{"formula": "CO adsorbed on Ru(0001) precovered with 5.9 CO per nm²", "case": "1.02 nm² cell", "xc": "rev-vdW-DF2", "shortest adsorbate-to-substrate C–Ru bond distance [angstrom]": 1.89, "length of the C–O bond in the adsorbed state [angstrom]": 1.16}